r2SCAN+rVV10 gives a shorted capacitor of polar (Pca21) HfO2 (111) between Ru(0001) electrodes (6 cation planes thick, hcp Ru strained to fit the film, abrupt single-domain model, polarization counted from cubic fluorite, with 1/2 O removed and 1/2 F added for each outermost cation at its top interface, polarized toward the top interface, planes counted from the interface that the polarization points away from) (remark: not checked against measurements) a DOS at the Fermi level in cation layer 1 of 0.12 per eV per cation, a DOS at the Fermi level in cation layer 2 of 0.0059 per eV per cation, a DOS at the Fermi level in cation layer 3 of 0.00030 per eV per cation, a DOS at the Fermi level in cation layer 4 of 0.00034 per eV per cation, a DOS at the Fermi level in cation layer 5 of 0.0080 per eV per cation and a DOS at the Fermi level in cation layer 6 of 0.20 per eV per cation.